formula	symmetry	functional	enthalpy of formation [eV atom⁻¹]
orthorhombic As2 In1 Sr2	Cmc21, orthorhombic	r2SCAN+rVV10	-1.01
tetragonal In6 Si4 Y11	I4/mmm, tetragonal	r²SCAN	-0.75
tetragonal Cu1 F4 Mg1	I4/mcm, tetragonal	r²SCAN	-2.76
triclinic Cl6 I5 Sb1	P-1, triclinic	r2SCAN+rVV10	-0.51
KLuTa6Cl18	R3	r²SCAN	-1.75
monoclinic Ni5 O22 P6	P21/c, monoclinic	r2SCAN+U	-1.90
monoclinic Br8 In2 Np1 Pb1	P2/m, monoclinic	r2SCAN+rVV10	-1.14
cubic Cr1 H6 K2 Rb1	Fm-3m, cubic	r²SCAN	-0.27
CaCuCl3	C2/c	r2SCAN+rVV10	-1.90
tetragonal Ce2 La2 O5 Se2	I4/mmm, tetragonal	r²SCAN	-3.26
cubic Bi1 Fe1 O6 Ra1 Sr1	F-43m, cubic	r2SCAN+U	-2.11
Sr2(CN2)I2	C2/m	r2SCAN+rVV10	-1.42
ScAgGa	P63/mmc	r²SCAN	-0.45
rhombohedral Cs1 H2 K1 Pt1	R3m, rhombohedral	r2SCAN+rVV10	-0.34
MnPd4Au7	P-1	r²SCAN	-0.18
monoclinic Cl6 Cs1 Na2 Tl3	C2/m, monoclinic	r2SCAN+rVV10	-1.65